crystal  space group  case  functional  result
Rh3TiSc2  P4/mmm, no. 123  -  r²SCAN  lattice constant a 3.139 Å; unit cell dimension c 9.783 Å; theoretical density 7.693 g/cm^3; mean NN distance 2.718 Å; shortest interatomic contact 2.671 Å
Cd3S2Te  Cm, no. 8  cadmium-site zinc (next to 3 S and 1 Te), 1/15 substitution  r²SCAN  lattice constant a 7.399 Å; b-axis lattice constant 12.92 Å; unit cell dimension c 4.295 Å; average distance from the dopant site to its 4 nearest neighbors 2.448 Å; change in average atomic volume -1.651 %
In2Cu9Mg  C2/m, no. 12  -  r²SCAN  lattice constant a 8.559 Å; b-axis lattice constant 4.941 Å; unit cell dimension c 8.504 Å
TlOsOCl4  -  oxygen-site phosphorus in a sheet, 1/4 substitution  r²SCAN  lattice constant a 3.894 Å; b-axis lattice constant 7.284 Å; z_max − z_min of the atomic positions 3.292 Å; average distance from the dopant site to its 2 nearest neighbors 2.099 Å; relative change in area per atom 4.843 %